DFT results

Migration of the Br interstitial in Ir (space group Fm-3m) (under 1 bar of Br2, as if the solution stayed dilute and no compound formed) was studied in RPBE + harmonic transition-state theory on rescaled r2SCAN geometries and vibrations (remark: not checked against measurements; the small cell strains the interstitial, raising its energy; the small cell strains the saddle, raising its energy), where its log10 of the permeability in atoms/(m s) (100 °C) equals -143.7, its log10 of the permeability in atoms/(m s) (400 °C) equals -71.8 and its log10 of the permeability in atoms/(m s) (800 °C) equals -38.4.
Within DD-PBE0 on r2SCAN geometries, an interstitial Ni impurity in hydrogenated silicon nitride dielectric (amorphous SiN:H, [H] = 20 at.%) (charge +3, Fermi level at mid-gap, mean over cells' lowest sites) (remark: not checked against measurements; the glass is a bond-switching model; charge or spin leaves the guest in some cells; the guest binds to a flaw of the glass in some cells) is found to have a solution energy (against a free Ni atom) of 1.62 eV.
Within LAK on r2SCAN geometries, SiGe (F-43m) with In on 6.25% of the Si sites (1.5×10²¹ cm⁻³) (ordered alloy, periodic array of neutral dopants, at the undoped r2SCAN lattice, no spin-orbit coupling) (remark: not checked against measurements) is found to have a Fermi level below the valence band edge (undoped host with as many holes in rigid bands) of 0.442 eV and a density of states at the Fermi level (undoped host with as many holes in rigid bands) of 5.6e+21 per eV per cm³.
the gas-phase reaction [MnCl2]2 → 2 MnCl2 was studied in a collision-limit estimate on PBE0-D3(BJ) (remark: not checked against measurements; a ground state's spin is unsure), where its log10 of an upper bound on the high-pressure rate constant in s⁻¹ (200 °C) equals 2.6, its log10 of an upper bound on the high-pressure rate constant in s⁻¹ (300 °C) equals 5.3 and its log10 of an upper bound on the high-pressure rate constant in s⁻¹ (400 °C) equals 7.2.
Within RPBE + Boltzmann transport with electron-phonon scattering, CrB-type HfAl (space group Cmcm) (axes a < c < b) (remark: the same calculation in r2SCAN missed its lab check) is found to have a phonon-limited resistivity at 295 K (along a) of 16.9 μΩ cm, a phonon-limited resistivity at 295 K (along b) of 47.9 μΩ cm, a phonon-limited resistivity at 295 K (along c) of 39.6 μΩ cm, a phonon-limited resistivity at 295 K (from the conductivity's mean over directions) of 28.5 μΩ cm and an electron mean free path at 295 K, as ρλ over the phonon-limited resistivity of 4.61 nm.
gaseous OsO3(NH2)(OH) was studied in ωB97X-D3(BJ), where its dipole moment equals 2.16 D.
Within ωB97M-V//ωB97X-D3(BJ), gaseous Os(OH) (name: hydroxoosmium) is found to have a change in the cation's energy on relaxing from the neutral's geometry of -0.05 eV and a change in the anion's energy on relaxing from the neutral's geometry of -0.25 eV.
Within RPBE, Mo at the Σ5 (210)[001] symmetric tilt grain boundary in fcc Rh (1.24 solute atoms per nm²) (remark: the same calculation in r2SCAN missed its lab check) is found to have a segregation energy from its most stable site in bulk Rh (negative if bound) (most stable site) of -0.04 eV.
Within scalar-relativistic Hartree-Fock, a neutral Ni atom interacting with a neutral Pb atom in vacuum (lowest electronic state found, spin-unrestricted) (remark: unlike r2SCAN's) is found to have a net number of unpaired spins (1.5 Å apart) of 4, a net number of unpaired spins (1.6 Å apart) of 4 and a net number of unpaired spins (1.8 Å apart) of 4.
the Cu(111)-mediated cleavage SiHN(C(CH3)(NCH(CH3)2))(CH(CH3)2)_ads → iPr-amd_ads + SiH_ads (iPr-amd: N,N'-diisopropylacetamidinate) was studied in optB88-vdW//rev-vdW-DF2 (remark: the same calculation in rev-vdW-DF2 missed its lab check), where its activation barrier from the adsorbed reactant equals 0.54 eV.
Within r2SCAN + T-matrix and Boltzmann transport, an interstitial H atom (H_i) in baddeleyite-type HfO2 (charge +1, no free-carrier scattering, 1e20 defects/cm³) (remark: this method missed its lab check on dopants that give free carriers; the defect's scattering is probably a little low; the host's anharmonic force constants fit less well than usual) is found to have a mean phonon-defect scattering rate (1.5 THz) of 0.41 ns⁻¹, a mean phonon-defect scattering rate (2 THz) of 1.5 ns⁻¹, a mean phonon-defect scattering rate (3 THz) of 9.8 ns⁻¹, a mean phonon-defect scattering rate (4 THz) of 23 ns⁻¹, a mean phonon-defect scattering rate (6 THz) of 40 ns⁻¹ and a mean phonon-defect scattering rate (8 THz) of 51 ns⁻¹.
Within LAK on r2SCAN geometries, an O atom (bonded to 1 In and 2 Zn; to 1 In and 3 Zn without the defect; 2.89 Å from the defect) at interstitial H (charge +1; as a hydroxyl; nearest metals In at 2.6 Å, In at 2.6 Å, Zn at 2.7 Å, Zn at 2.8 Å and Zn at 3.0 Å) in In-Zn-O in the amorphous phase (In:Zn at. ratio 2:1) (remark: such values missed their lab check; a learned potential made the glass; includes a lasting rearrangement of the glass) is found to have a quadrupole coupling C_Q of ¹⁷O of 3.79 MHz.
a neutral Mo atom interacting with a neutral Hf atom in vacuum (lowest electronic state found, head-on collision, by centre-of-mass energy) was studied in scalar-relativistic PBE0 (remark: not checked against measurements), where its distance of closest approach (at 300 eV) equals 0.930 Å, its distance of closest approach (at 1000 eV) equals 0.702 Å and its distance of closest approach (at 3000 eV) equals 0.519 Å.
the reaction Ni(tmeda)* → Ni* + tmeda* on Ni-terminated δ-Ni2Si(100) (axes b < a < c) (tmeda: tetramethylethylenediamine) was studied in r2SCAN+rVV10//rev-vdW-DF2 (remark: this method puts whole depositions too far uphill), where its reaction energy (each species adsorbed separately) equals 0.10 eV.
Within rev-vdW-DF2, Co(CH2CCH2)(CO)3 adsorbed on Co(0001) is found to have a net Bader charge on the adsorbate of -1.79 e, a work function change on adsorption (one adsorbate per 1.33 nm²) of -0.10 eV and a highest harmonic wavenumber of the adsorbate of 3096 cm-1.
A pair made of substitutional In and a single vacancy (InSi–VSi) in Si (charge -2, spin 1/2, about C2h symmetry, nucleus: Si with 3 Si at 2.34 to 2.39 Å and 1 In at 2.83 Å, with the most spin, mean of 4 alike) was studied in r2SCAN on HSE06 geometries (remark: the isotropic part lacks core polarization), where its isotropic ²⁹Si hyperfine coupling a equals -168 MHz and its axial ²⁹Si hyperfine coupling b (A∥ = a + 2b) equals -16.5 MHz.
the gas-phase dissociative ionization e⁻ + SiMe3(NH2) → SiMe2(NH2)⁺ + CH3 + 2 e⁻ was studied in r2SCAN-D4//ωB97X-D3(BJ) (remark: not checked against measurements), where its thermochemical threshold energy at 0 K equals 9.34 eV.
Within PBEsol ΔSCF on r2SCAN geometries, C on O's site next to a vacancy of O in monoclinic ZrO2 (space group P21/c) (charge -2, on the O site with 4 Zr at 2.15 to 2.27 Å, atom: C with 4 Zr at 2.11 to 2.18 Å and 2 O at 2.64 to 2.73 Å, part of the defect) (remark: such values missed their lab check; less sure, as charge may have moved towards the hole) is found to have a core-level C 1s binding-energy shift (relative to interstitial C at charge +4) of -11.00 eV.
SiH3(NiPr2)/AlN(10-10), clean surface (coverage 1.08 per nm², intact) was studied in RPBE-D3//r2SCAN+rVV10 (remark: not checked against measurements; at best metastable, as a reacted form is lower in r2SCAN+rVV10), where its adsorption energy (negative if bound) equals -1.46 eV.
wurtzite-type Ga0.75Sc0.25N with charge-balanced vacancy concentrations of 4.17% on the cation sublattice and 4.17% on the N sublattice (stress-free, one quasi-random Ga34Sc12N46 cell) was studied in DFT (LDA) (remark: not checked against measurements), where its longitudinal sound speed along c at open circuit equals 6.80 km/s.
gaseous Rh(EtCp)(CO)2 (name: dicarbonyl(ethylcyclopentadienyl)rhodium) was studied in binary-encounter-Bethe (BEB) theory on Hartree-Fock orbitals with an ωB97M-V threshold (remark: not checked against measurements; Hartree-Fock's electronic state may differ from DFT's), where its electron-impact ionization rate coefficient (Maxwellian electrons, kT = 2 eV) equals 9e-16 m³/s, its electron-impact ionization rate coefficient (Maxwellian electrons, kT = 3 eV) equals 5.6e-15 m³/s, its electron-impact ionization rate coefficient (Maxwellian electrons, kT = 5 eV) equals 3.2e-14 m³/s and its electron-impact ionization rate coefficient (Maxwellian electrons, kT = 10 eV) equals 1.6e-13 m³/s.
Si on N's site at the I2 stacking fault on (0001) in InN (space group P63mc) (charge -1) was studied in DFT-r2SCAN (remark: not checked against measurements), where its segregation energy (on the site nearest the fault plane, negative if bound, from the side of the polar fault on which the guest's energy is lower) equals -0.089 eV.
the reaction SiHCH3* → SiCH3* + H* on Si-terminated C54-TiSi2(111) was studied in harmonic transition-state theory on r2SCAN+rVV10//rev-vdW-DF2 (remark: the same calculation in rev-vdW-DF2 missed its lab check on barriers), where its log10 of the forward rate constant in s⁻¹ (200 °C) equals 8.2, its log10 of the forward rate constant in s⁻¹ (300 °C) equals 9.0, its log10 of the forward rate constant in s⁻¹ (400 °C) equals 9.6 and its log10 of the backward rate constant in s⁻¹ (300 °C, per site at unit coverages) equals 9.1.
Within HISS, an interstitial N2 molecule in amorphous In-Ga-Zn oxide (In:Ga:Zn = 1:1:2) (at a site beside a void where it rests at charge 0 as an N2 molecule, with N bonded to no metal, and N bonded to no metal, Fermi level at the conduction band minimum, against N2 gas) (remark: a learned potential made the glass; not checked against measurements; without dispersion; one site in one model) is found to have a formation energy (charge 0) of 1.02 eV.